Al2Co2Ti (space group #160) | GGA-PBEsol | lattice constant a 2.740 Å | length of lattice vector c 29.98 Å | density 5.613 g cm⁻³ | average nearest-neighbour interatomic distance 2.465 Å | average distance between Co and its 12 nearest neighbours 2.606 Å
MgNb2C (space group R-3m) | HSE | formation energy per atom -0.38 eV atom⁻¹
ordered TaAs0.5P0.5 (space group #25), 4 + 4 superlattice | r²SCAN | formation energy per atom -0.81 eV atom⁻¹
ordered Ta2.5Nb2.5Ru (space group #10), 1 + 1 superlattice | PET-OMAD-S (machine-learned potential) | compression modulus 188 GPa
La2Se3 (space group P21/m) | r²SCAN | optical absorption threshold at 10 per micron 2.707 eV | reflectance R at λ = 589 nm 25.78 % | real part of the complex refractive index at 589 nm 3.059 | k (589 nm) 0.107 | real part of the complex refractive index at 193 nm 1.935 | k (193 nm) 2.077
Co3Ga (space group I4/mmm) | GGA-PBEsol | computed E_gap 0.00 eV
Ag2SnAsP (space group P2/c), 2 + 2 superlattice | SevenNet-0 (machine-learned potential) | formation energy per atom 0.07 eV atom⁻¹
RhCaO (space group #131) | optB88-vdW | density of electronic states g(E) within roughly 0.4 eV on either side of the Fermi level 0.676 states/eV per atom
ordered Mg0.5Cd0.5Se (space group #122) | PET-OMat-S+D3(BJ) (machine-learned potential) | average volume per atom 27.2 Å³ per atom
Ba3STeSe (space group P2/m), 1 + 1 superlattice | HSE | average volume per atom 37.5 Å³ per atom
AgAuIn4 (space group P-3m1), 2 + 2 superlattice | r²SCAN | formation energy per atom -0.07 eV atom⁻¹
MgYCuAsP (space group P3m1), 2 + 2 superlattice | PET-OMAD-S (machine-learned potential) | second-order elastic constant C44 37.23 GPa | polycrystalline Poisson's ratio ν (Hill average) 0.271 | longitudinal sound velocity v_l (polycrystalline) 5.197 km s⁻¹ | shear sound speed (polycrystalline) 2.914 km s⁻¹ | θ_D from elastic constants 360.7 K
Al6RuFeLa2 (space group #123), 1 + 1 superlattice | N12 | formation energy per atom -0.56 eV atom⁻¹
Pb2Ca2AsP (space group #99) | mBEEF | density of electronic states g(E) within roughly 0.4 eV on either side of the Fermi level 0.228 states/eV per atom
Zr2CN (space group #47), 3 + 3 superlattice | PET-MAD-S 1.6 (machine-learned potential) | average volume per atom 12.7 Å³ per atom
ordered Mg0.5Zn0.5O (space group #123), 3 + 3 superlattice | GGA-PBEsol | computed E_gap 1.85 eV [experiment: Mg0.5Zn0.5O (alloy): band gap = 4.5 eV (film, metastable solid solution)]
Bi4Pb2ZnMg (space group #123), 1 + 1 superlattice | GGA-PBEsol | density of electronic states g(E) within roughly 0.4 eV on either side of the Fermi level 0.506 states/eV per atom
Mg4S2SeTe (space group #115) | PET-OMat-S (machine-learned potential) | second-order elastic constant C44 19.70 GPa | Γ-point frequency of the computational cell's topmost phonon branch 355.2 cm^-1 | polycrystalline Poisson's ratio ν (Hill average) 0.356 | longitudinal sound velocity v_l (polycrystalline) 4.737 km s⁻¹ | shear sound speed (polycrystalline) 2.240 km s⁻¹ | θ_D from elastic constants 251.4 K
CaSrNa2Sb2 (space group #115), 4 + 4 superlattice | GGA-PBEsol | formation energy per atom -0.76 eV atom⁻¹
B19 IrW (space group #51) | LAK | density of electronic states g(E) within roughly 0.4 eV on either side of the Fermi level 0.595 states/eV per atom
WC2 (space group #166) | HSE | average volume per atom 8.4 Å³ per atom
IrHfSi (space group #62) | PET-OMAD-S (machine-learned potential) | average volume per atom 15.5 Å³ per atom
Hf4C2TeSe (space group #160), 1 + 1 superlattice | HSE03 | density of electronic states g(E) within roughly 0.4 eV on either side of the Fermi level 0.139 states/eV per atom
CoPdGe2 (space group Pmc21), 1 + 1 superlattice | PET-OMat-S (machine-learned potential) | formation energy per atom -0.33 eV atom⁻¹